Calculated properties

We ran r2SCAN on the (010) face of monoclinic Rb$_{2}$HOBr (P2$_{1}$/m) (11.0 Å film) and found that its ionization energy is 4.6 eV.
We ran r²SCAN+rVV10 on the (100) face of monoclinic Ni$_{5}$O$_{8}$ (C2/m) (9.0 Å film) (remark: not the ground state) and found that its ionization energy is 5.5 eV.
We ran PBEsol on the (010) face of monoclinic GaAl$_{4}$P$_{3}$As$_{2}$ (Cm) (3.9 Å film) and found that its ionization energy is 5.8 eV.
When the (11$\bar{2}$0) face of trigonal AlIn$_{3}$N$_{3}$P (P3m1) (5.3 Å film) is calculated with vdW-DF2, the ionization energy is 5.2 eV.
When the (110) face of cubic SrBa$_{2}$SeO$_{6}$ (Fm$\bar{3}$m) (8.8 Å film) is calculated with HSE06, the ionization energy is 5.7 eV.
We ran HSE06 on Bi$_{Cu}$ in a sheet of CrCu$_{2}$Se$_{4}$ (1 in 8) and found that its ionization energy is 5.5 eV.
We ran HISS on the (11$\bar{2}$0) face of trigonal CaCsSbBr$_{6}$ (P312) (11.0 Å film) and found that its ionization energy is 7.4 eV.
When a (100) thin film of MnNaRb$_{2}$F$_{6}$ (about 12 Å thick, with Cl for the outermost F) is calculated with HSE06, the ionization energy is 6.6 eV.
When the (010) surface of AuGaTe3 (P-1) (19.2 Å film) is calculated with HISS, the ionization energy is 5.0 eV.
When the (110) face of orthorhombic SnSTe (Imma) (11.1 Å film) is calculated with PBEsol, the ionization energy is 5.5 eV.
When the (001) surface of RbMnO4 (Pnma) (3.8 Å film) is calculated with HSE06, the ionization energy is 8.4 eV.
When the (100) face of perovskite FeYO$_{3}$ (11.1 Å film) is calculated with HSE06 (remark: doubtful: the run may have ended in a false, metastable or unconverged electronic or spin state), the ionization energy is 5.6 eV.
When the (11$\bar{2}$0) face of trigonal Pd$_{2}$TeSe$_{6}$ (P$\bar{3}$1m) (10.1 Å film) is calculated with HSE06, the ionization energy is 5.4 eV.
When the (10$\bar{1}$0) face of trigonal Pb$_{6}$Se$_{5}$Te (P$\bar{3}$m1) (7.5 Å film) is calculated with MS0, the ionization energy is 5.1 eV.
When the (010) face of orthorhombic Rb$_{5}$ClI$_{4}$ (Immm) (10.8 Å film) is calculated with r2SCAN, the ionization energy is 5.7 eV.
When a 2D sheet of monoclinic CdClI (P2$_{1}$/m) (2 layers) is calculated with rVV10, the ionization energy is 6.5 eV.
When a 2D sheet of trigonal PbCa$_{2}$I$_{6}$ (P$\bar{3}$1m) (2 layers) is calculated with HISS+SOC, the ionization energy is 7.1 eV.
We ran N12-SX on the (11-20) surface of CsHgTlCl6 (P312) (13.7 Å film) and found that its ionization energy is 8.1 eV.
When a 2D sheet of monoclinic ZrSSe (P2/m) (1 layer) is calculated with r²SCAN+D3(BJ), the ionization energy is 6.2 eV.
We ran optPBE-vdW on a sheet of Hf3Zr2S8Te2 (Cm) (1 layer) and found that its ionization energy is 5.3 eV.
When the (11-20) surface of MgPbF6 (R-3) (10.6 Å film) is calculated with PBEsol, the ionization energy is 9.4 eV.
We ran TM on the (001) surface of Cu2HfS2Se (C2/m) (19.9 Å film) and found that its ionization energy is 4.6 eV.
We ran LDA on the (11$\bar{2}$0) face of trigonal Al$_{3}$GaP$_{3}$As (P3m1) (5.8 Å film) and found that its ionization energy is 5.8 eV.
When the (10$\bar{1}$0) face of trigonal CoAgRb$_{2}$Cl$_{6}$ (P$\bar{3}$m1) (11.8 Å film) is calculated with PBEsol, the ionization energy is 4.8 eV.
We ran HSE12s on a 2D sheet of MnCa$_{2}$I$_{6}$ and found that its ionization energy is 7.3 eV.
We ran r2SCAN on the (100) surface of beryllium mercury zinc telluride (BeHgZn3Te5) (No. 44) (film 4.3 angstroms in thickness) and found that its ionization energy is 5.2 eV.
When the (11-20) surface of Ca2BiSb (R3m) (9.8 Å film) is calculated with r2SCAN, the ionization energy is 3.9 eV.
We ran r2SCAN on the (11-20) surface of RbMoTeO6 (P312) (10.7 Å film) and found that its ionization energy is 7.5 eV.
When a 2D sheet of monoclinic GaYI$_{4}$ (C2/m) (1 layer) is calculated with HISS, the ionization energy is 6.0 eV.
When a 2D sheet of monoclinic TiBr$_{2}$ (C2/m) (4 layers) is calculated with TASK, the ionization energy is 4.3 eV.
When the (001) surface of NaSO4 (P-1) (17.3 Å film) is calculated with r2SCAN, the ionization energy is 7.7 eV.
We ran LDA on a sheet of Mo2SSe2Te (remark: doubtful) and found that its ionization energy is 5.6 eV.